Calculated properties

Formula	Symmetry	System	Theory	Remark	Binding energy to the dislocation (positive = attractive) at a Fermi level 0.6 eV above the VBM [eV]	Binding energy to the dislocation (positive = attractive) at a Fermi level 2.91 eV above the VBM [eV]
SiC	P63mc	Fe on Si's site at the Si core of the basal 90° Shockley partial, 4H polytype, Burgers vector 1/3⟨1-100⟩, line along ⟨11-20⟩, glide plane (0001), core structure: glide set, with the double-period reconstruction, one defect per 12.3 Å of line	HSE06 on r2SCAN geometries	the same calculation in r2SCAN missed its lab check in Si	2.44	1.20